DFT results

1. RbLiSnCl6 (space group #149), at 1 GPa: BLYP theoretical direct band gap 3.076 eV
2. Cs2Ga2As2O (space group #12), +6.75% shear strain between [100] and [010]: r²SCAN theoretical direct band gap 1.362 eV
3. Al3InS6 (space group #8): r2SCAN+D4 theoretical direct band gap 2.836 eV
4. In2GaAlAs3P (space group Cm), +2% biaxial strain in the (001) plane, other dimensions held: r²SCAN theoretical direct band gap 0.736 eV
5. 1T-SnSe2 (space group P-3m1), +0.75% uniaxial strain along [1-100]: GW (G₀W₀@HSE06) theoretical direct band gap 2.054 eV [experiment: unstrained SnSe2 (CdI2 type (C6), P-3m1): smallest direct gap = 1.62 eV (direct transition, optical absorption)]
6. Ba2Ca2IBr7 (space group #8): r2SCAN+rVV10 theoretical direct band gap 4.223 eV
7. 2H delafossite CuAlO2, -3.6% biaxial strain in the (11-20) plane: r²SCAN theoretical direct band gap 2.733 eV
8. MgTaRuIr (space group #216): HSEsol theoretical direct band gap 0.360 eV, reciprocal of the direction-averaged inverse hole effective mass 0.074 m_0
9. BaScLiSSe2 (space group #63), +1% biaxial strain in the (100) plane: evGW0@r2SCAN theoretical direct band gap 3.181 eV
10. Mg2C (space group #225): DD-r2SCANH theoretical direct band gap 2.604 eV
11. GaSb3Se3Te3 (space group Pm), on the lattice of InSb3Se3Te3: BEEF-vdW theoretical direct band gap 0.815 eV
12. GaPbIO6 (space group #149), +1% biaxial strain in the (0001) plane: SCAN theoretical direct band gap 2.327 eV